Calculated properties

At the DFT (PBE) level, monoclinic Fe3Pt6Ni2Ag (No. 12) (-1.2% (010) biaxial strain) shows a mean density of states in a window of roughly ±0.4 eV centred on EF of 0.903 states/eV per atom, a spin polarization P close to the Fermi level of -50.50 %, a highest spin moment of any atom of 3.193 μ_B, a strain energy of 4.737 meV per atom and an average in-plane stress (σxx + σyy)/2 (tensile > 0) of -4.306 GPa.
According to DFT (PBE), orthorhombic MnFe2Pt3Ni6 (No. 25) has a mean density of states in a window of roughly ±0.4 eV centred on EF of 0.843 states/eV per atom, a spin polarization P close to the Fermi level of -33.56 % and a highest spin moment of any atom of 3.436 μ_B.
According to BLYP, monoclinic NbTi3O8 (No. 12) (+2.4% (100) biaxial strain) (remark: doubtful: the average over energy may be far from the value at the Fermi level itself, and can even change the other way) has a mean density of states in a window of roughly ±0.4 eV centred on EF of 0.379 states/eV per atom.
At the DFT (r2SCAN) level, Ir2NiAgAl8 (C222) shows a mean density of states in a window of roughly ±0.4 eV centred on EF of 0.399 states/eV per atom.
According to DFT (PBEsol), Ta3VS10 (P4mm) has a mean density of states in a window of roughly ±0.4 eV centred on EF of 0.487 states/eV per atom, a spin polarization P close to the Fermi level of 18.70 % and a highest spin moment of any atom of 0.787 μ_B.
At the rSCAN level, hexagonal HfTi5N6 (No. 187) shows a mean density of states in a window of roughly ±0.4 eV centred on EF of 0.348 states/eV per atom.
At the DFT (PBE) level, Au2HgIn (P-6m2) (at 0.5 GPa) shows a mean density of states in a window of roughly ±0.4 eV centred on EF of 0.375 states/eV per atom.
At the DFT (r2SCAN) level, Sr5Re5Si6 (Cm) shows a mean density of states in a window of roughly ±0.4 eV centred on EF of 0.540 states/eV per atom.
According to LAK, tetragonal HfTi2VO8 (No. 115) has a mean density of states in a window of roughly ±0.4 eV centred on EF of 0.237 states/eV per atom, a spin polarization P close to the Fermi level of 99.58 % and a highest spin moment of any atom of 1.045 μ_B.
According to RPBE, monoclinic ZrW3Si8 (No. 8) has a mean density of states in a window of roughly ±0.4 eV centred on EF of 0.411 states/eV per atom.
At the GFN1-xTB (tight binding) level, rhombohedral GeSi6C6Sn (No. 160) shows a mean density of states in a window of roughly ±0.4 eV centred on EF of 0.089 states/eV per atom.
At the DFT (r2SCAN) level, orthorhombic ZrTaSi2 (No. 26) shows a mean density of states in a window of roughly ±0.4 eV centred on EF of 0.400 states/eV per atom.
At the DFT (PBE) level, monoclinic Hf4S3Se3Te2 (No. 6) shows a mean density of states in a window of roughly ±0.4 eV centred on EF of 0.166 states/eV per atom.
According to DFT (PBE), tetragonal Nb2MoRu9 (No. 123) (-3% (110) biaxial strain) has a mean density of states in a window of roughly ±0.4 eV centred on EF of 1.014 states/eV per atom, a strain energy of 50.43 meV per atom and an average in-plane stress (σxx + σyy)/2 (tensile > 0) of -18.67 GPa.
At the PBEsol+D3(BJ) level, monoclinic As4SeO (No. 7) (3 GPa) shows a mean density of states in a window of roughly ±0.4 eV centred on EF of 0.319 states/eV per atom.
At the LDA (VWN) level, TiCoSi (Pnma) shows a mean density of states in a window of roughly ±0.4 eV centred on EF of 0.748 states/eV per atom.
At the LAK level, Li2VSe2 (P-4m2) (spins alternating (001) planes) shows a mean density of states in a window of roughly ±0.4 eV centred on EF of 0.253 states/eV per atom and a highest spin moment of any atom of 2.585 μ_B.
According to DFT (PBE), La4Pd3O10 (I4/mmm) (on the lattice of La4Ni3O10) has a mean density of states in a window of roughly ±0.4 eV centred on EF of 0.140 states/eV per atom.
At the r2SCAN+rVV10 level, monoclinic In4Al2N5P (No. 8) ((001) plane strained biaxially by +3.6%, remaining dimensions unchanged) shows a mean density of states in a window of roughly ±0.4 eV centred on EF of 0.054 states/eV per atom.
According to DFT (LDA), orthorhombic CaCeCuO4 (No. 39) (-1% (001) biaxial strain) has a mean density of states in a window of roughly ±0.4 eV centred on EF of 0.370 states/eV per atom, a strain energy of 1.939 meV per atom and an average in-plane stress (σxx + σyy)/2 (tensile > 0) of -2.376 GPa.
According to DFT (LDA), monoclinic Nb2WMoS8 (No. 8) (uniaxial strain ε = -3% along [001]) (remark: doubtful) has a mean density of states in a window of roughly ±0.4 eV centred on EF of 0.448 states/eV per atom.
According to r2SCAN+rVV10, monoclinic TaV2ReS8 (No. 10) has a mean density of states in a window of roughly ±0.4 eV centred on EF of 0.560 states/eV per atom.
At the DFT (LDA) level, trigonal VGe2Sb (No. 156) (4 GPa) shows a mean density of states in a window of roughly ±0.4 eV centred on EF of 0.702 states/eV per atom.
At the DFT (LDA) level, hexagonal Ru5Si3 (No. 193) shows a mean density of states in a window of roughly ±0.4 eV centred on EF of 0.729 states/eV per atom.